First-principles data

compound & space group & system & functional & remark & result \\
\hline
AlN & - & complex of B on the Al site and Y on the Al site, charge +1, spin 1/2, about Cs symmetry, nucleus: Al with 4 N at 1.85 to 1.91 Å, 1.91 Å from the atom with the most spin, mean of 2 alike & PBEsol on HSE06 geometries & the isotropic part lacks core polarization & ²⁷Al isotropic hyperfine coupling constant -21.5 MHz; ²⁷Al dipolar hyperfine coupling b (A_∥ = a_iso + 2b) 1.04 MHz \\
amorphous silicon oxycarbide with 9% C and no H (modelled as Si42C10O64) & - & reaction Si-O + H2S → Si-SH + H-O of one molecule with one Si-O bond, at one 1.68 Å bond picked for a low transition state, with the attacked Si bonded to 3 O and 1 C, and the leaving O to 2 Si at an angle of 125° to the bond, at the transition state & r2SCAN+rVV10 & the glass is a bond-switching model & imaginary normal-mode frequency with the remainder of the glass matrix immobilized 749 1/cm; Si–O distance for the scissile bond (attacked to departing atom) 1.97 Å; distance between the attacked Si and the S of the molecule 2.46 Å; d(S_molecule–H_transferred) 1.53 Å; separation between the departing oxygen and the hydrogen being transferred 1.31 Å \\
bare Pnma-NiSi(010) (shortest cell edge along b) & - & Si atom (bonded to 2 F, and to 2 Si of the surface) of intact adsorbed SiF2, 0.89 nm⁻² coverage & r2SCAN on r2SCAN+rVV10 geometries & the thin slab distorts; the surface is metastable, as it has a lower form; at best metastable, as a reacted form is lower & ground-state Bader charge of Si 1.59 e; Si Bader charge (core-hole state, incl. hole charge) 0.91 e; Bader electrons gained by the adsorbate upon core-hole creation (overestimates the charge transfer) 1.52 \\
sphalerite-type AlN with B and La occupying 8.33% and 8.33% of the cation sublattice, respectively & - & fully relaxed Al₄₀B₄La₄N₄₈ supercell, one special quasi-random structure & r2SCAN+rVV10 & - & mean Bader net atomic charge on aluminum 2.48 e; mean Bader net atomic charge on lanthanum 1.80 e; mean Bader net atomic charge on boron 2.19 e; mean Bader net atomic charge on nitrogen -2.40 e \\
gaseous In(MeCp)Me2 & - & name: dimethyl(methylcyclopentadienyl)indium & G0W0@ωB97X-D3(BJ)//ωB97X-D3(BJ) & not checked against measurements & IE of occupied level 14, numbered from the top with degenerate levels merged 20.9 eV; IE of occupied level 15, numbered from the top with degenerate levels merged 21.6 eV; IE of occupied level 16, numbered from the top with degenerate levels merged 23.4 eV; IE of occupied level 17, numbered from the top with degenerate levels merged 23.8 eV; IE of occupied level 18, numbered from the top with degenerate levels merged 23.9 eV; IE of occupied level 19, numbered from the top with degenerate levels merged 24.0 eV \\
elementary step HCOOH* → CHOH* + O* on (CH₃)₃CN-covered Mo(110) with 2.9 preadsorbed (CH₃)₃CN per nm² & - & slab cell with a surface area of 1.75 nm² & harmonic transition-state theory on r2SCAN+rVV10//rev-vdW-DF2 & the same calculation in rev-vdW-DF2 missed its lab check on clean surfaces' barriers; any barrier to entering the layer is left out & decadic logarithm of the reactive sticking coefficient at 300 °C in the absence of blocking by the layer 0.0 \\
alpha-Al2O3 & R-3c & Ga on Al's site next to a vacancy of Al, charge -1, spin 1, about C1 symmetry, nucleus: O with 4 Al at 1.86 to 2.04 Å, 9.21 Å from the atom with the most spin & r2SCAN on HSE06 geometries & - & ¹⁷O quadrupole coupling constant -0.90 MHz; local spin population from Voronoi analysis 0.130 electrons \\
hexagonal La₂O₃ & - & Si on the La site, charge 0, spin 1/2, about Cs symmetry, nucleus: La with 7 O at 2.33 to 2.84 Å, 3.8 Å from the atom with the most spin & HSE06 & hardly checked against measurements for such a metal; this charge is never the stable one; probably depends on the cell's size; the orbital term is left out, and may be large; the isotropic part lacks core polarization & ¹³⁹La isotropic hyperfine coupling constant 61.2 MHz; lanthanum-139 axial hyperfine parameter b (with A∥ = a + 2b) 4.76 MHz \\
bixbyite In₂O₃ & - & P interstitial, q = +5, n_def = 1 × 10²⁰ cm⁻³, no scattering by free carriers & HSE06 (partly with r2SCAN force constants) + T-matrix and Boltzmann transport & the same calculation in r2SCAN missed its lab check on dopants that give free carriers; the defect's scattering is probably a little low; rough, as an atom is too loosely held to be harmonic & average phonon-defect scattering rate at 0.5 THz 2.1 ns⁻¹; average phonon-defect scattering rate at 1 THz 100 ns⁻¹; average phonon-defect scattering rate at 1.5 THz 220 ns⁻¹; average phonon-defect scattering rate at 2 THz 230 ns⁻¹; average phonon-defect scattering rate at 3 THz 230 ns⁻¹; average phonon-defect scattering rate at 4 THz 220 ns⁻¹ \\
BN & F4̄3m & complex of O on the N site and a B vacancy, charge 0, spin 1, about C3v symmetry, nucleus: B with 4 N at 1.51 to 1.58 Å, 1.51 Å from the atom with the most spin, mean of 3 alike & r2SCAN on HSE06 geometries & - & ¹¹B quadrupolar coupling constant C_Q -0.49 MHz; local spin population from Voronoi analysis -0.009 electrons \\
decomposition of CoCl₂* to CoCl* + Cl* over Co/Si-terminated CoSi(100) in the presence of preadsorbed atomic hydrogen (15.4 atoms/nm²) & - & slab cell with a surface area of 1.17 nm² & optB88-vdW//rev-vdW-DF2 & the same calculation in rev-vdW-DF2 missed its lab check on clean surfaces' barriers; the barrier may be too high, as the path starts above the reactants' lowest state & energy barrier for the surface reaction from the adsorbed initial state 0.89 eV; transition-state energy relative to the gas-phase reactant -1.88 eV; TS energy shift, covered minus clean surface, gas-referenced 1.34 eV \\
amorphous 3:2:1 indium-gallium-zinc oxide & - & In atom (bonded to 5 O; 3.96 Å from the defect) at an O vacancy (charge +2; the missing O was bonded to 1 In and 2 Ga; nearest metals Ga at 1.7 Å, In at 2.4 Å, Ga at 2.9 Å, Ga at 3.0 Å and In at 3.4 Å) & r2SCAN & such values missed their lab check, which had only other elements; a learned potential made the glass; includes a lasting rearrangement of the glass & C_Q(¹¹⁵In) -186 MHz; electric field gradient asymmetry parameter 0.68 \\
gaseous Cr(CO)4(CNMe)⁻ & - & doublet, anion of: tetracarbonyl(methyl isocyanide)chromium & ωB97X-D3(BJ) & - & zero-point vibrational energy 2.196 eV \\
the reaction Ru(cymene)(tmm)* → Ru(cyclo[C(CH(CH3)2)CHCHC(CH2)CHCH])(tmm)* + H* on Ru(0001) precovered with 1.9 tmm per nm² & - & 1.59 nm² cell, cymene: p-cymene, tmm: trimethylenemethane & harmonic transition-state theory on rev-vdW-DF2 & this method missed its lab check on clean surfaces' barriers; the barrier may be too high, as the path starts above the reactants' lowest state; may be too fast, as any rise to the separated fragments isn't counted & base-10 logarithm of the forward reaction rate constant in s⁻¹ at 200 °C 6.4; base-10 logarithm of the forward reaction rate constant in s⁻¹ at 300 °C 7.3; base-10 logarithm of the forward reaction rate constant in s⁻¹ at 400 °C 8.0 \\
bare Ir(111) surface & - & W atom (in Cl4W; bonded to 4 Cl, and to 2 Ir of the surface) of the adsorbed product of the step WCl5 → WCl4* + Cl*, 0.98 nm⁻² coverage & r2SCAN+rVV10 & the product may have lower forms & minimum bond distance r_min(W–Cl) 2.28 Å; longest W-Cl bond distance 2.42 Å; shortest adsorbate–surface W–Ir distance 2.34 Å; length of the longest bond from tungsten to surface iridium 2.77 Å; z coordinate relative to the highest non-hydrogen atom of the slab without adsorbate 2.2 Å \\
amorphous In-Zn oxide (In:Zn = 1:2) & - & O atom (bonded to 1 In and 3 Zn; 3.12 Å from the defect) at an O vacancy (charge +2; the missing O was bonded to 2 In and 2 Zn; nearest metals Zn at 2.2 Å, In at 2.5 Å, In at 2.6 Å, Zn at 2.7 Å and Zn at 3.1 Å) & HSE06 on r2SCAN geometries & such values missed their lab check; a learned potential made the glass & C_Q (e²qQ/h) of ¹⁷O 2.24 MHz \\
HfZrO4 & Pc & C on O's site next to La on Hf's site, polar orthorhombic phase, Hf and Zr in alternate (001) planes, charge 0, spin 1/2, on the O site with 2 Hf and 2 Zr at a mean 2.19 Å, about C1 symmetry, nucleus: O with 2 Hf at 2.13 to 2.24 Å and 2 Zr at 2.17 to 2.41 Å, 2.55 Å from the atom with the most spin & HSE06 & this charge is never the stable one & atomic p spin population ρ_p (PAW sphere) 0.032 electrons \\
breaking of the Sc-O bond by aqueous F⁻ in scandium silicate modeled as the cluster Sc(OH)₂(H₂O)-OSi(OH)₃ & - & explicit solvation by 3 further H2O, 1 mol dm⁻³ etchant, mechanism in which the metal first coordinates the new ligand & ωB97M-V/SMD//B3LYP-D4 & this method missed its lab check; the change with temperature is unreliable; the metal has fewer neighbors than in many solids, so may react far more easily than its film; the metal may hold too few waters; ωB97M-V's barriers on metals are below measured ones; forms with a further bridge, which can be much lower, were left out & Gibbs free energy barrier at 80 °C (largest rise from the reactants or any preceding minimum) 48.9 kJ/mol; log10(k_Eyring/s⁻¹) per bond at 80 °C with 1 mol/L etchant 5.6 \\
reaction Ta(N(CH₃)₂)5(g) + Si₂H₆(g) → Ta(N(CH₃)₂)4(SiH₃)(g) + SiH₃N(CH₃)₂(g) & - & - & r2SCAN-D4//ωB97X-D3(BJ) & not checked against measurements & 298 K activation enthalpy for the singlet channel measured from the separated-reactant asymptote 98.9 kJ/mol \\
OsAl & Pm-3m & Ru on Os's site & r2SCAN & - & QTAIM atomic charge q(Ru) -1.81 e; atomic magnetic moment of ruthenium 0 μB; defect relaxation volume -0.4 Å3; closest Ru-Al contact 2.58 Å; closest Ru-Os contact 3.00 Å \\
amorphous Ga-Zn oxide (Ga:Zn = 2:1) & - & Zn atom (bonded to 4 O at 1.95 to 2.03 Å), defect-free, quenched sample 7 & HSE06 on r2SCAN geometries & such values missed their lab check; a learned potential made the glass & nuclear quadrupole coupling constant C_Q of ⁶⁷Zn 36.5 MHz \\
hexagonal GeO₂ & - & complex of Hf on the Ge site and N on the O site, most stable geometry for each charge state & DD-r2SCAN & the pair may not be bound; the supercell may bias an open shell's anisotropy; not checked against measurements & rate of change of formation energy with (001) in-plane biaxial tensile strain at charge 0 -74 meV/%; dE_f/dε for uniaxial stress ∥ [100] (ε > 0 in tension, q = 0, min. over orientations) -53 meV/%; rate of change of the formation energy with uniaxial-stress tensile strain along [100], q = 0, highest value over orientations 13 meV/% \\
WCl₅* → WCl₄* + Cl* on tetragonal WSi₂(112), Si-terminated, 4.8 CH₃ nm⁻² precoverage & - & slab cell with a surface area of 1.24 nm² & rev-vdW-DF2 & this method missed its lab check on clean surfaces' barriers; the surface itself rearranges; the layer rearranges into a higher form than its reference, and a lower one may exist; getting through the layer probably has a higher barrier & transition-state energy relative to the gas-phase reactant 0.17 eV \\
self-trapped holes (a peroxide at charge +2) in amorphous Ga-Zn oxide (Ga:Zn = 1:1) & - & mean of sites at the valence band edge & HSE06 (relaxed in HSE06) & a learned potential made the glass; not checked against measurements, and a related check on crystals missed & U_eff -0.64 eV \\